formula; system; functional; remark; result
polar orthorhombic (Pca21) HfO2 with Fe on 12.5% of the cation sites and compensating vacancies on 3.12% of the O sites; stress-free, one quasi-random Hf28Fe4O62 cell; r2SCAN+rVV10; -; "average volume per cation 32.94 Å³; average polar anion displacement relative to the fluorite structure 0.215 Å; net spin moment per supercell from a spin-parallel start 20 Bohr magnetons"
Ti-doped tetragonal Hf0.5Zr0.5O2 (P42/nmc) with 12.5% of the cation sites substituted; stress-free, one quasi-random Hf14Zr14Ti4O64 cell; r2SCAN+rVV10; the tetragonal cell is distorted, and is tetragonal only on average; average volume per cation 33.26 Å³
Ce-doped polar orthorhombic HfO2 (Pca2₁) with Ce on 6.25% of cation sites; (001) film at -2% biaxial strain, one quasi-random Hf30Ce2O64 cell, uniform polarization reversal through the tetragonal structure; r2SCAN+rVV10; -; "volume per cation at the transition state 32.70 Å³; computed energy band gap (at the transition state) 2.7 eV"
wz-Al0.75Sc0.25N with O impurities on 12.5% of anion lattice sites, compensated by vacancies on 4.17% of cation lattice sites; stress-free, one quasi-random Al34Sc12N42O6 cell, uniform polarization reversal through the layered hexagonal structure; r2SCAN+rVV10; -; "volume per cation at the transition state 21.35 Å³; c/a at the transition state 1.283; computed energy band gap (at the transition state) 2.5 eV"